## TiN(111), with a full layer of O in the places of the next N, and H on one O in three, C atom (in C2H6In; bonded to 3 H and In; one of 2 alike) of the adsorbed product of the step O-H* + InMe3 → O-InMe2* + CH4, coverage 1.08 per nm²
r²SCAN on r²SCAN+rVV10 geometries results
remark: an idealized termination; the product may have lower forms; the hole is probably overscreened in this small cell
atoms-in-molecules (AIM) charge on C with the core vacancy present and its charge counted: -1.22 e
extra electrons in the adsorbate's Bader volumes with the core hole relative to the ground state (overestimate of charge transfer): 0.46

## structurally distorted (100)-oriented cubic TaN with a bare surface, C atom (bonded to 3 H and N; one of 6 alike) of intact adsorbed ZrCp(NMe2)3, adsorption density 0.65 nm⁻²
r²SCAN on r²SCAN+rVV10 geometries results
remark: the thin slab distorts; the surface is metastable, as it has a lower form
net Bader charge of the carbon atom in the ground state: 0.36 e
atoms-in-molecules (AIM) charge on C with the core vacancy present and its charge counted: -0.81 e
extra electrons in the adsorbate's Bader volumes with the core hole relative to the ground state (overestimate of charge transfer): 0.62
difference between the highest and lowest initial-state C 1s shifts of like atoms: 0.48 eV